Computed values

formula & theory & remark & result \\
\hline
Pt(100)/Ca3Ti2O7(100) & r2SCAN+rVV10 with HSE06 band edges & this method failed a lab check: a barrier's change between two metals on one substrate & n-type barrier height 0.83 eV; p-type barrier height 3.20 eV \\
GaN channel with a La0.7Lu0.3O1.09N0.27 dielectric & r2SCAN with hybrid band edges & a learned potential made the glass; this method failed a lab check: barrier for electrons & conduction band offset (CBO, barrier for electrons) 0.863 eV \\
MnGa(001)/Sb2Se3(100) & r2SCAN+rVV10 with HSE06 band edges & this method failed a lab check: a barrier's change between two metals on one substrate & n-type barrier height 0.60 eV; p-type barrier height 0.74 eV \\
P4/mmm TiAlN2(001) [rock salt (100)] on Pnma K2SO4(001) & r2SCAN+rVV10 with HSE06 band edges & this method failed a lab check: a barrier's change between two metals on one substrate & n-type barrier height 1.35 eV; p-type barrier height 6.24 eV \\
interface between ZrGa2 and 3C-SiC(100) & r2SCAN with HSE06 band edges & this method failed its lab check & n-type barrier height 0.48 eV; p-type barrier height 1.74 eV \\
Ru(0001)/AlGaAs2(100) [zincblende (110)] & r2SCAN+rVV10 with HSE06 band edges & this method failed a lab check: a barrier's change between two metals on one substrate & n-type barrier height 0.53 eV; p-type barrier height 1.22 eV \\
In(101)/Te(10-10) & r2SCAN+rVV10 with HSE06 band edges & this method failed a lab check: a barrier's change between two metals on one substrate & n-type barrier height 0.49 eV; p-type barrier height -0.08 eV \\
interface between LaIr5 and AlN(0001) & r2SCAN with HSE06 band edges & this method failed its lab check & n-type barrier height 3.11 eV; p-type barrier height 2.50 eV \\